Calculated properties

Q: What does HSE give for Nb on Hf's site next to Sc on Hf's site in monoclinic HfO2 (P21/c) (charge +1, spin 1/2, about C1 symmetry, nucleus: O with 2 Hf at 2.15 to 2.23 Å and 1 Sc at 2.19 Å, with the most spin)?
A: The principal ¹⁷O hyperfine value (smallest in size) is 76.1 MHz, the principal ¹⁷O hyperfine value (middle in size) is 76.8 MHz, the principal ¹⁷O hyperfine value (largest in size) is -287 MHz and the core-polarization part of the isotropic ¹⁷O hyperfine coupling is 103 MHz.

Q: What does HSE give for the (Ga_Al–V_O) defect complex in α-alumina (charge +1, spin 1/2, about C1 symmetry, nucleus: O with 4 Al at 1.88 to 1.96 Å, 3.13 Å from the atom with the most spin) (remark: this charge is never the stable one)?
A: The principal ¹⁷O hyperfine value (smallest in size) is -14.7 MHz, the principal ¹⁷O hyperfine value (middle in size) is -14.7 MHz, the principal ¹⁷O hyperfine value (largest in size) is -27.8 MHz and the core-polarization part of the isotropic ¹⁷O hyperfine coupling is 3.10 MHz.

Q: What does HSE give for the (F_O–Ga_Hf) defect complex in HZO (HfZrO₄) (Pc) (polar orthorhombic phase, Hf and Zr in alternate (001) planes, charge -1, spin 1/2, on the O site with 2 Hf and 1 Zr at a mean 2.11 Å, about C1 symmetry, nucleus: O with 2 Zr at 2.07 to 2.14 Å and 1 Hf at 2.10 Å, 2.77 Å from the atom with the most spin) (remark: this charge is never the stable one)?
A: The principal ¹⁷O hyperfine value (smallest in size) is -38.6 MHz, the principal ¹⁷O hyperfine value (middle in size) is -38.6 MHz, the principal ¹⁷O hyperfine value (largest in size) is -49.8 MHz and the core-polarization part of the isotropic ¹⁷O hyperfine coupling is 2.21 MHz.

Task: estimate the HSE result for the (Ti_Ga–Hᵢ) defect complex in β-gallium oxide (C2/m) (charge +1, spin 1/2, on the Ga site with 6 O at a mean 2.00 Å, about C1 symmetry, nucleus: O with 2 Ga at 1.83 to 1.93 Å and 1 Ti at 1.99 Å, 1.99 Å from the atom with the most spin).
Answer: principal ¹⁷O hyperfine value (smallest in size) 0.26 MHz, principal ¹⁷O hyperfine value (middle in size) 6.63 MHz, principal ¹⁷O hyperfine value (largest in size) 8.84 MHz and core-polarization part of the isotropic ¹⁷O hyperfine coupling -0.06 MHz